Calculated properties

[SevenNet-0 (machine-learned potential)] Mg3As2O8 (P21/c): formation energy = -2.06 eV/atom; vs experiment: Mg3As2O8 (phase not stated): formation enthalpy = -3059.8 kJ/mol (single crystal, 298.15 K)
[LDA] GaTaGe2 (P63mc) (remark: doubtful: it includes the strain energy of another functional's geometry): formation energy = 0.33 eV/atom
[r2SCAN] SrPd2AsP (I4mm): formation energy = -0.87 eV/atom
[PBE] MoZrCN (P4/mmm, #123): formation energy = -0.76 eV/atom
[PBEsol] GaAlN2 (Cm), Cm order with 50% unlike pairs: formation energy = -1.07 eV/atom
[MACE-MPA-0 (machine-learned potential)] InGa5P5Sb (P3m1, #156): formation energy = -0.30 eV/atom
[PBE] PbF2 (P212121) (remark: doubtful: it includes the strain energy of another functional's geometry): formation energy = -2.33 eV/atom; vs experiment: PbF2 (phase not stated): formation enthalpy = -664 kJ/mol (298 K)
[LDA] SbAsTa2O8 (P1, #1): formation energy = -2.48 eV/atom
[PET-OMat-S (machine-learned potential)] RuFe3N (C2, #5): formation energy = 0.20 eV/atom
[MS2] YLuO3 (P3m1, #156) (remark: doubtful: it includes the strain energy of another functional's geometry): formation energy = -3.57 eV/atom
[r2SCAN] CdZnGe4O10 (Amm2, #38): formation energy = -1.65 eV/atom
[SCAN] Co3NiC2 (Pm, #6) (remark: doubtful: it includes the strain energy of another functional's geometry): formation energy = 0.19 eV/atom
[r2SCAN] macedonite (PbTiO3) (remark: doubtful: it includes the strain energy of another functional's geometry): formation energy = -2.53 eV/atom; vs experiment: formation enthalpy = -1198.7 kJ/mol (macedonite, 298.15 K)
[LDA] Ga3PSb2 (C2221, #20): formation energy = -0.21 eV/atom
[r2SCAN] Mg2Zn4Se3Te3 (P3m1) (remark: doubtful: it includes the strain energy of another functional's geometry): formation energy = -0.85 eV/atom
[MS2] HfRuPtSi2 (I-4m2, #119): formation energy = -0.72 eV/atom
[TPSS] ordered AlP0.25As0.75 (P3m1, #156) (remark: doubtful: it includes the strain energy of another functional's geometry): formation energy = -0.52 eV/atom
[PBE] ordered W0.25Mo0.75N (C2/m, #12): formation energy = -0.34 eV/atom
[PBEsol] BaCa2F6 (P-3m1, #164), P3m1 order with 17% unlike pairs: formation energy = -3.89 eV/atom
[MS2] Sc2In2AlN5 (Cm, #8) (remark: doubtful: it includes the strain energy of another functional's geometry): formation energy = -0.93 eV/atom
[r2SCAN+SOC] HfTa (Cmmm, #65): formation energy = 0.19 eV/atom
[PBEsol] MgZrRuIn (P4mm, #99): formation energy = -0.31 eV/atom
[PBE] Nb2Fe3Ge (P63/mmc): formation energy = -0.29 eV/atom
[PET-MAD-S 1.6 (machine-learned potential)] YPt2InAs (P4/nmm, #129): formation energy = -0.80 eV/atom